First-principles data

compound & system & theory & remark & activation energy from the adsorbed reactant [eV] \\
\hline
*CNH → *CN + *H over Mo(110) & - & r2SCAN+rVV10//rev-vdW-DF2 & the same calculation in rev-vdW-DF2 missed its lab check & 0.99 \\
reaction RuO(cod)* → Ru(cod)* + O* on Ru(0001) & cod: 1,5-cyclooctadiene & optB88-vdW//rev-vdW-DF2 & the same calculation in rev-vdW-DF2 missed its lab check & 0.28 \\